First-principles data

We ran r2SCAN+U on the strontium manganese americium oxide Sr₃Mn₂AmO₈ (Amm2) and found that its NN Mn–O separation is 1.91 Å, its NN Am–O separation is 2.35 Å and its NN Sr–O separation is 2.42 Å. When the Ba-Ni-Rh-Zn compound BaNiRhZn (R3m) is calculated with r2SCAN, the NN Ni–Zn separation is 2.51 Å, the NN Rh–Zn separation is 2.51 Å and the NN Ba–Ni separation is 2.88 Å. We ran r2SCAN on GaSnO2 (R-3m) and found that its NN Ga–O separation is 2.02 Å and its NN Sn–O separation is 2.30 Å. When the Ca-La-In compound Ca₃LaIn₂ (Pmc2₁) is calculated with r2SCAN, the NN Ca–In separation is 3.21 Å and the NN La–In separation is 3.38 Å.